| Compound | Case | Theory | Remark | Result |
|---|---|---|---|---|
| α-cristobalite SiO2(101) with 4.9 single silanols per nm² | (1-ethyl-1,4-cyclohexadiene)(ethylbenzene)ruthenium adsorbed, 1.63 nm² cell, gas at 10 Pa | transition-state theory on ωB97M-V//r2SCAN+rVV10 | not checked against measurements | log10 of the equilibrium site occupancy (fraction of sites) by the intact molecule at 250 °C, neglecting reactions -5.4 |
| pristine (100) surface of TiN | TiI4 adsorbed on a full inhibitor layer of aniline (bound by aniline → C6H6N* + ½ H2; 4.5 per nm²), less one molecule per cell,, 1.78 nm² cell, gas at 10 Pa | transition-state theory on r2SCAN+rVV10 | not checked against measurements; with estimated vibrations | log10 of the equilibrium site occupancy (fraction of sites) by the intact molecule at 400 °C, neglecting reactions -9.1 |
| amorphous HfO₂ surface bearing 6.7 OH groups per nm² | trichloro(cyclopentadienyl)hafnium adsorbed on a full inhibitor layer of aniline (bound by aniline + OH* → C6H6N* + H2O; 4.2 per nm²), 1.19 nm² cell | transition-state theory on HSE06-D3(BJ)//r2SCAN+rVV10 | not checked against measurements; one patch of a glass that a learned potential made; with estimated vibrations | 150 °C rate constant for desorption as the intact molecule, as log10(k/s⁻¹) 10.6; 250 °C rate constant for desorption as the intact molecule, as log10(k/s⁻¹) 12.0; 350 °C rate constant for desorption as the intact molecule, as log10(k/s⁻¹) 12.9 |
| amorphous Al2O3 with 7.2 OH per nm² | reaction O-H* + ZnEt2 → O-ZnEt* + C2H6 (ZnEt2 = diethylzinc) at a full inhibitor layer of (dimethylamino)trimethylsilane (bound by SiMe3(NMe2) + H* → SiC3H9* + C2H7N; 2.7 per nm²), 1.11 nm² cell | r2SCAN+rVV10 | not checked against measurements; one patch of a glass that a learned potential made; the slab has a lower form | transition-state level, with the zero of energy at the separated reactants -0.03 eV; barrier height measured from the adsorbed state 0.71 eV; change in transition-state energy on inhibition, inhibited minus uninhibited, most favourable site on each surface 0.67 eV; energy change of reaction from isolated reactants to adsorbed products -1.68 eV; net reaction energy with reactants and products at infinite separation -1.38 eV |
| bare Ru(0001) | reaction [C9H15N2]* + HfCl4 → Cl* + [C9H15N2]HfCl3* at a full inhibitor layer of 1,3-diisopropylimidazol-2-ylidene (bound by IiPr → C9H15N2* + ½ H2; 1.9 per nm²), 1.57 nm² cell | r2SCAN+rVV10 | not checked against measurements | transition-state level, with the zero of energy at the separated reactants 1.36 eV; barrier height measured from the adsorbed state 1.85 eV; energy change of reaction from isolated reactants to adsorbed products -0.20 eV |
| bare W(110) | MoCl5 adsorbed on a full inhibitor layer of benzoic acid (bound by PhCOOH → C7H5O2* + ½ H2; 2.0 per nm²), less one molecule per cell,, 1.48 nm² cell | optB88-vdW//r2SCAN+rVV10 | not checked against measurements | adsorption energy of the intact molecule, negative when bound -6.23 eV |
| 4H-SiC(0001), with one H on each top Si atom | reaction Si-H* + Hf(MeCp)2Me(OMe) → Si-OMe* + HfH(MeCp)2Me (Hf(MeCp)2Me(OMe) = methoxo(methyl)bis(methylcyclopentadienyl)hafnium), 0.98 nm² cell, gas at 10 Pa | transition-state theory on ωB97M-V//r2SCAN+rVV10 | r2SCAN+rVV10 missed its lab check on sticking probabilities; a lower path may exist; on the hexagonally stacked one of this polytype's two terraces; with estimated vibrations | log10 of the rate constant from the adsorbed state in s⁻¹ at 250 °C -15.1 |
| bare (100) face of copper | tricarbonyl(trimethylenemethane)ruthenium adsorbed on a full inhibitor layer of (dimethylamino)trimethylsilane (bound by SiMe3(NMe2) → SiC5H14N* + ½ H2; 2.0 per nm²), less one molecule per cell,, 1.01 nm² cell | rev-vdW-DF2//r2SCAN+rVV10 | not checked against measurements | adsorption energy of the intact molecule, negative when bound -0.79 eV |
| hydroxylated w-ZnO(0001) with 5.6 bridging OH nm⁻² | reaction MoF6 → MoF5* + F*, 1.08 nm² cell, gas at 10 Pa | transition-state theory on HSE06-D3(BJ)//r2SCAN+rVV10 | r2SCAN+rVV10 missed its lab check on sticking probabilities; includes a rearrangement of the surface; other bonds change too; the polar slab has an unscreened field; the product can fall back, so it assumes a further step that takes 1 s | log10(r_net / s⁻¹) per site at 150 °C, competing reactions neglected 4.0; log10(r_net / s⁻¹) per site at 250 °C, competing reactions neglected 3.6; log10(r_net / s⁻¹) per site at 350 °C, competing reactions neglected 3.2; log10(r_net / s⁻¹) per site at 450 °C, competing reactions neglected 2.9 |
| bare Mo(110) | reaction C3H10NSi* → CH3* + C2H7NSi* at a full inhibitor layer of hexamethyldisilazane (bound by SiMe3(NHSiMe3) → SiC3H10N* + SiC3H9*; 1.3 per nm²), 1.54 nm² cell | RPBE//r2SCAN+rVV10 | r2SCAN+rVV10 missed its lab check on layers' densities and losses; the products may lie far above their lowest places | ΔE_rxn (adsorbed products) 0.03 eV |
| a-Si₃N₄ surface bearing 4.3 NH₂ groups and 4.3 NH groups per nm² | reaction [C2H4S2]H* + Ru(EtCp)2 → [C2H4S2]Ru(EtCp)* + EtCpH (Ru(EtCp)2 = bis(ethylcyclopentadienyl)ruthenium) at a full inhibitor layer of 1,2-ethanedithiol (bound by ethanedithiol + NH2* → C2H5S2* + NH3; 3.4 per nm²), 1.16 nm² cell | ωB97M-V//r2SCAN+rVV10 | not checked against measurements; its edge-sharing tetrahedra may be unusually reactive; one patch of a glass that a learned potential made; the reference layer relaxed to a lower form; the slab has a lower form | transition-state level, with the zero of energy at the separated reactants 1.30 eV; energy change of reaction from isolated reactants to adsorbed products 0.02 eV; net reaction energy with reactants and products at infinite separation 0.64 eV |